{"compound": "Ca1 In2 O4", "space_group": "Fd-3m, No. 227", "method": "r2SCAN", "arithmetic mean of the Voigt and Reuss shear moduli [GPa]": 40.22, "Young's modulus (Voigt–Reuss–Hill average) [GPa]": 109.8, "C11 [GPa]": 165.2, "C12 [GPa]": 121.6, "C44 [GPa]": 60.59}
{"compound": "Hf4MnRu", "space_group": "Pmmn", "method": "PET-OMat-S (machine-learned potential)", "arithmetic mean of the Voigt and Reuss shear moduli [GPa]": 64.96, "Young's modulus (Voigt–Reuss–Hill average) [GPa]": 168.6, "ν_H": 0.297, "longitudinal acoustic velocity (polycrystalline average) [km/s]": 4.144, "shear sound speed (polycrystalline) [km/s]": 2.226, "θ_D from elastic constants [K]": 280.5}
{"compound": "BaCdPt", "space_group": "P4/nmm", "method": "PET-MAD-S 1.6 (machine-learned potential)", "arithmetic mean of the Voigt and Reuss shear moduli [GPa]": 17.00, "Young's modulus (Voigt–Reuss–Hill average) [GPa]": 45.07, "C11 [GPa]": 73.60, "C12 [GPa]": 23.02, "C13 [GPa]": 36.40, "C33 [GPa]": 50.94}
{"compound": "InV4Cu3O12", "space_group": "Im-3", "method": "PET-OMat-S (machine-learned potential)", "arithmetic mean of the Voigt and Reuss shear moduli [GPa]": 61.55, "Young's modulus (Voigt–Reuss–Hill average) [GPa]": 167.6, "C11 [GPa]": 303.9, "C12 [GPa]": 151.2, "C44 [GPa]": 53.29, "ν_H": 0.362}
{"compound": "Mo1 Re3 S4 Te4", "space_group": "R3m, No. 160", "method": "MACE-MPA-0 (machine-learned potential)", "arithmetic mean of the Voigt and Reuss shear moduli [GPa]": 42.49, "Young's modulus (Voigt–Reuss–Hill average) [GPa]": 110.2, "C11 [GPa]": 144.8, "C12 [GPa]": 62.02, "C13 [GPa]": 62.66, "C33 [GPa]": 150.1}
{"compound": "Br6 Cs2 Fe1 Na1", "space_group": "Fm-3m, No. 225", "method": "PBEsol", "remark": "not the ground state", "arithmetic mean of the Voigt and Reuss shear moduli [GPa]": 9.99, "Young's modulus (Voigt–Reuss–Hill average) [GPa]": 25.60, "C44 [GPa]": 8.53, "largest on-site spin moment [μB]": 3.770, "ν_H": 0.281, "longitudinal acoustic velocity (polycrystalline average) [km/s]": 2.755}
{"compound": "Ru1 Ta5", "space_group": "C2/m, No. 12", "method": "MACE-MPA-0 (machine-learned potential)", "arithmetic mean of the Voigt and Reuss shear moduli [GPa]": 77.35, "Young's modulus (Voigt–Reuss–Hill average) [GPa]": 210.6, "ν_H": 0.361, "longitudinal acoustic velocity (polycrystalline average) [km/s]": 4.718, "shear sound speed (polycrystalline) [km/s]": 2.199, "θ_D from elastic constants [K]": 284.5}
{"compound": "Mg6 S3 Se2 Te1", "space_group": "R3m, No. 160", "method": "MACE-MPA-0 (machine-learned potential)", "arithmetic mean of the Voigt and Reuss shear moduli [GPa]": 16.61, "Young's modulus (Voigt–Reuss–Hill average) [GPa]": 44.73, "C11 [GPa]": 72.26, "C12 [GPa]": 38.19, "C13 [GPa]": 33.43, "C33 [GPa]": 82.99}
{"compound": "Be1 Hg1 Se4 Zn2", "space_group": "R3m, No. 160", "method": "PET-OMAD-S (machine-learned potential)", "arithmetic mean of the Voigt and Reuss shear moduli [GPa]": 22.22, "Young's modulus (Voigt–Reuss–Hill average) [GPa]": 59.33, "C11 [GPa]": 88.86, "C12 [GPa]": 41.19, "C13 [GPa]": 40.77, "C33 [GPa]": 122.5}
{"compound": "ordered Al0.8Ga0.2P", "space_group": "I-4, No. 82", "method": "PET-MAD-S 1.6 (machine-learned potential)", "arithmetic mean of the Voigt and Reuss shear moduli [GPa]": 47.85, "Young's modulus (Voigt–Reuss–Hill average) [GPa]": 119.6, "C11 [GPa]": 133.6, "C12 [GPa]": 47.15, "C13 [GPa]": 58.32, "C33 [GPa]": 122.7}
{"compound": "Al5 Ir1 Ni3 Ru1", "space_group": "P-1, No. 2", "system": "P-1 atomic arrangement with 67% mixed pairs", "method": "PET-OMat-S (machine-learned potential)", "arithmetic mean of the Voigt and Reuss shear moduli [GPa]": 60.99, "Young's modulus (Voigt–Reuss–Hill average) [GPa]": 160.8, "max. Γ phonon freq. (computed cell) [cm^-1]": 401.2, "E − E(Cm ordering) [meV atom⁻¹]": 1.085, "ν_H": 0.318, "longitudinal acoustic velocity (polycrystalline average) [km/s]": 5.610}
{"compound": "PdH2", "space_group": "Fm-3m", "method": "r2SCAN", "arithmetic mean of the Voigt and Reuss shear moduli [GPa]": 23.74, "Young's modulus (Voigt–Reuss–Hill average) [GPa]": 67.91, "ν_H": 0.430, "longitudinal acoustic velocity (polycrystalline average) [km/s]": 4.874, "shear sound speed (polycrystalline) [km/s]": 1.704, "θ_D from elastic constants [K]": 296.7}
{"compound": "Pb2 Sn1 Sr1 Te4", "space_group": "P4/mmm, No. 123", "method": "PET-OMat-S (machine-learned potential)", "arithmetic mean of the Voigt and Reuss shear moduli [GPa]": 19.04, "Young's modulus (Voigt–Reuss–Hill average) [GPa]": 48.69, "C11 [GPa]": 61.70, "C12 [GPa]": 38.16, "C13 [GPa]": 9.99, "C33 [GPa]": 90.04}
{"compound": "Br6 Cs1 Ge1 Sb1", "space_group": "P312, No. 149", "method": "PBEsol", "arithmetic mean of the Voigt and Reuss shear moduli [GPa]": 3.71, "Young's modulus (Voigt–Reuss–Hill average) [GPa]": 10.09, "C11 [GPa]": 20.40, "C12 [GPa]": 12.47, "C13 [GPa]": 9.24}
{"compound": "Nb1 Ni1 Si1", "space_group": "P4/nmm, No. 129", "method": "SevenNet-0 (machine-learned potential)", "arithmetic mean of the Voigt and Reuss shear moduli [GPa]": 42.79, "Young's modulus (Voigt–Reuss–Hill average) [GPa]": 119.7, "ΔE (vs. Pnma phase) [meV atom⁻¹]": 8.99, "ν_H": 0.399, "longitudinal acoustic velocity (polycrystalline average) [km/s]": 5.928, "shear sound speed (polycrystalline) [km/s]": 2.433}
{"compound": "Cu1 Ti1 Zn1", "space_group": "P6/mmm, No. 191", "method": "PET-OMAD-S (machine-learned potential)", "arithmetic mean of the Voigt and Reuss shear moduli [GPa]": 59.14, "Young's modulus (Voigt–Reuss–Hill average) [GPa]": 152.7, "C11 [GPa]": 243.5, "C12 [GPa]": 86.17, "C13 [GPa]": 66.38, "C33 [GPa]": 184.8}